Computed values

tetragonal PdNi₁₂Ag₃ (P4/mmm) by EAM (force field) => lowest q = 0 optical phonon frequency ν_opt (minus sign if imaginary) 54.77 cm⁻¹
trigonal V₂PdAgS₄ (P312) by DFT (PBEsol) => average volume per atom 15.7 Å3/atom